First-principles data

Formula	Space group	Case	Theory	Remark	Result
clean Si0.5Ge0.5(100)-p(2×2) with buckled dimers	-	Cl atom (in ClH2Si; bonded to Si) of reacted SiH2Cl2 (split into ClH2Si (on Ge) and Cl (on Si)), coverage 0.82 per nm²	PBEsol ΔSCF on r2SCAN+rVV10 geometries	its lab check passed, but had no case like this; one random arrangement of the alloy; other products may be lower	BE(Cl 2p3/2) relative to E_vac of the surface prior to adsorption (single-line experimental calibration) 204.48 eV
an extra Ta atom in amorphous In2O3	-	charge +5, Fermi level at mid-gap, mean over cells' lowest sites	DFT (r2SCAN)	not checked against measurements; a learned potential made the glass	dissolution energy relative to bulk Ta -9.34 eV; insertion energy relative to an isolated Ta atom -17.26 eV
CuAu-type In0.5Ga0.5As	-	V_In-Sn_In, an ordered alloy, in its lowest form at each charge	DFT (r2SCAN)	not checked against measurements	minimum principal component of the elastic dipole tensor, charge state -2, Fermi level at the valence band maximum (positive for expansion) -12.5 eV; elastic dipole tensor, middle principal component, q = -2, EF at VBM, positive if the defect expands the lattice -12.4 eV; highest principal component of the elastic dipole tensor, P_max (charge state -2, Fermi level at the valence band maximum, positive for expansion of the host) -6.0 eV
monoclinic HfO2	P21/c	C on O's site next to Sc on Hf's site, charge +2, spin 1/2, on the O site with 3 Hf at a mean 2.08 Å, about C1 symmetry, nucleus: O with 1 C at 1.37 Å, 1 Hf at 2.17 Å and 1 Sc at 2.24 Å, 1.37 Å from the atom with the most spin	PBEsol on HSE06 geometries	-	isotropic ¹⁷O HFCC -5.84 MHz; ¹⁷O anisotropic hfi parameter (A∥ − a)/2 -21.2 MHz; CQ(¹⁷O) -6.87 MHz; net unpaired spin inside the atomic Voronoi polyhedron 0.130 electrons
2×1-reconstructed silicon (100) surface with each dimer capped by one OH and one H, every OH at the same end along the row	-	reaction O-H* + O-SiH(NMe2)2* → (O)2SiH(NMe2)* + HNMe2 (later ligand exchange; following O-H* + SiH(NMe2)3 → O-SiH(NMe2)2* + HNMe2; the grafted Si is bonded to one O of the surface), 1.18 nm² cell	HSE06-D3(BJ)//r2SCAN+rVV10	its k-points omit Γ, so the gap may be too wide; may be largely strain	theoretical E_LUMO − E_HOMO of the thin slab after the step (surface states counted, any volatile product removed) 1.99 eV; ε_HOMO of the product slab relative to the vacuum level after removal of any volatile product -5.14 eV; slab ε_LUMO referenced to the vacuum level (after the step, any evolved gas removed) -3.15 eV
amorphous Ga-Zn oxide (Ga:Zn = 1:5)	-	Zn atom (bonded to 4 O; 3.40 Å from the defect) at an O vacancy (charge 0; the missing O was bonded to 2 Ga and 1 Zn; nearest metals Ga at 1.6 Å, Ga at 1.8 Å, Zn at 2.5 Å, Zn at 3.0 Å and Zn at 3.4 Å)	HSE06 on r2SCAN geometries	such values missed their lab check; a learned potential made the glass	nuclear quadrupole coupling constant C_Q of ⁶⁷Zn 26.3 MHz
α-Al2O3	R-3c	Ca on Al's site next to Cl on O's site, charge +1, spin 1/2, about C1 symmetry, nucleus: Al with 6 O at 1.85 to 1.97 Å, 1.87 Å from the atom with the most spin	r2SCAN on HSE06 geometries	-	net unpaired spin inside the atomic Voronoi polyhedron -0.005 electrons
rock salt ZnS with Mg on 16.7% of the cation sites	-	stress-free, one quasi-random Zn40Mg8S48 cell	r2SCAN+rVV10	-	mean Zn charge state from Bader partitioning, positive for electron loss 1.05 e; mean Mg charge state from Bader partitioning, positive for electron loss 1.70 e; mean S charge state from Bader partitioning, positive for electron loss -1.16 e
clean, distorted cubic TaN(100) surface	-	intact adsorbed CO2, coverage 0.65 per nm²	r2SCAN on r2SCAN+rVV10 geometries	the thin slab distorts; the surface is metastable, as it has a lower form; a bond of the surface opens	electron work function (EWF) with adsorbate 3.87 eV
gaseous GaO	-	name: gallium monoxide	binary-encounter-Bethe (BEB) theory on Hartree-Fock orbitals with an ωB97M-V threshold	not checked against measurements	total electron ionization cross section at 100 eV 4.67 Å²; total electron ionization cross section at 200 eV 3.95 Å²
MoSi2(110)/w-ZnO(0001)/MoSi2(110) heterostructure under short-circuit boundary conditions	-	8 cation planes thick, tetragonal MoSi2 strained to fit the film, abrupt single-domain model, at the interface that the polarization points away from	r2SCAN+rVV10	not checked against measurements; the electrode is strained by up to 5.6%	areal number density of film Zn to electrode Mo contacts 3.2 per nm²; closest Zn(film)···Mo(electrode) contact 3.11 Å; average Zn(film)–Mo(electrode) contact distance 3.17 Å
α-AlF3(01-12) with a single AlF3 ad-unit	-	reaction Al(acnac)* + 2 F* → AlF2(acnac)(g) (acnac = 4-iminopent-2-en-2-olate) at the added Al atom (originally bonded to 5 F), 1.92 nm² cell	RPBE//r2SCAN+rVV10	not checked against measurements; a state may be metastable	etch product desorption energy 0.73 eV
amorphous In-Ga-Zn-O (In:Ga:Zn = 2:3:1)	-	O atom (neighbours Ga at 1.84 Å (which has 4 O), Ga at 1.86 Å (4 O), Zn at 2.01 Å (5 O)), defect-free, quenched sample 3	HSE06 ΔSCF on r2SCAN geometries	not checked against measurements; a learned potential made the glass	EB(O 1s) − ⟨EB(O 1s, defect-free film)⟩ -0.03 eV
initially bare monoclinic ZrO2(-111), then modified (O replaced by 2 Cl: 3.0 per nm²)	-	recoil ejection of ZrCl from the surface, kick along the outward normal to the group ZrCl as a whole with ligands that it shared with its neighbours, which has 4 Zr-O, 1 Zr-Cl and 1 Cl-Zr bonds to the surface and whose Zr lies 2.35 Å below the highest atom, 1.33 nm² cell at 0 K	r2SCAN molecular dynamics	not checked against measurements; it probably has to squeeze past another atom; the threshold for a recoil of one of its atoms alone could be quite different	minimum recoil energy for the Zr to leave as ZrClO2 21.3 eV
gas-phase protolysis Pt(CH3)2(cod) + CH3CH(CH3)OH → Pt(CH3CH(CH3)O)(CH3)(cod) + CH4	-	cod: 1,5-cyclooctadiene	r2SCAN-D4//ωB97X-D3(BJ)	the same calculation in ωB97M-V missed its lab check on transition metals' reaction enthalpies	ΔrH(298 K) -40.1 kJ/mol
a Si dangling bond (backed by two Si and one O) with added SH near the interface of HfO2/SiO2 on Si(001)	-	0.5 Å into the Si from interface 4, the lower (001) face of Si against SiO2	HISS	one site in one model; shallow levels aren't counted; a lower structure may be missing; its depth differs with its charge	stable charge state throughout the Si band gap 0.00 e
hafnon (hafnium silicate)	-	Ti_Hf-Si_Hf, charge -1, spin 1/2, about Cs symmetry, nucleus: Ti with 7 O at 1.97 to 2.21 Å, part of the defect and with the most spin	hybrid DFT (HSE06)	transition-metal guests' couplings missed their lab check; much of the isotropic part may be the PAW potential's error; the orbital term is left out, and may be large	isotropic part of the ⁴⁷Ti hyperfine tensor 44.9 MHz
gaseous Cu(acac)(CH3)	-	acac: acetylacetonate	ωB97X-D3(BJ)	-	dipole moment 2.66 D
α-quartz SiO2(10-10) with 7.6 vicinal silanols per nm², after adsorbing 1.5 HF per nm²	-	1.31 nm² cell	r2SCAN+rVV10	-	avg. Bader partial charge prior to modification, surface Si binding 1 added F 3.35 e; final-state mean Bader charge of surface silicon bonded to 1 added F 3.37 e; dbb(Si–O), mean over intact back bonds, before modification, surface Si bonded to 1 added F 1.620 Å; dbb(Si–O), mean over intact back bonds, after modification, surface Si bonded to 1 added F 1.605 Å
a single H adatom on Zn(0001)	-	-	transition-state theory on RPBE with r2SCAN+rVV10's prefactor	the same calculation in r2SCAN+rVV10 missed its lab check on barriers; only a scale, as the barrier is under 3 kT	adatom hop rate per path along the easy diffusion direction at 400 °C 8.6e+11 s⁻¹
V_O in amorphous In-Ga-Mg-O (In:Ga:Mg = 1:1:1 at. ratio)	-	24 sampled sites that can trap electrons, Fermi level at the conduction band minimum	HISS	a learned potential made the glass; not checked against measurements	fraction of sites with thermodynamically stable charge state 0 96 %; fraction of sites with thermodynamically stable charge state +2 4 %
amorphous In-Ga-O with In:Ga = 2:1	-	O atom (bonded to 2 In and 2 Ga; 3.41 Å from the defect) at an O vacancy holding one H (charge -1; as H on metal; the missing O was bonded to 2 In and 1 Ga; nearest metals Ga at 1.9 Å, In at 2.1 Å, In at 2.3 Å, In at 3.2 Å and Ga at 3.3 Å)	DFT (r2SCAN)	such values missed their lab check; a learned potential made the glass; metals trap two of the electrons, and in HSE06 such forms are almost never as stable as charge +1	oxygen-17 quadrupolar coupling C_Q -2.74 MHz; EFG asymmetry parameter η 0.89
rhodium metal	Fm-3m, No. 225	brittle cleavage along a (111) sheet of Os solutes occupying Rh lattice sites, 4.0 Os per nm² or 1 per 4 primitive cells of the plane, neutral cell, cut between atomic planes 2.19 Å apart	RPBE on rescaled r2SCAN geometries	not checked against measurements; may be of another magnetic state	relaxed W_sep (total for the two surfaces) 3.90 J m⁻²
Ru	P63/mmc	in shear on (11-22) along [-1-123], other stresses relaxed	DFT (r2SCAN)	past the first instability in r2SCAN	strain along the plane normal under 10.5% shear 1.4 %; strain along the plane normal under 12.2% shear 2.0 %; strain along the plane normal under 14% shear 2.6 %; strain along the plane normal under 15.1% shear 3.2 %; strain along the plane normal under 16.3% shear 3.8 %; strain along the plane normal under 17.5% shear 4.5 %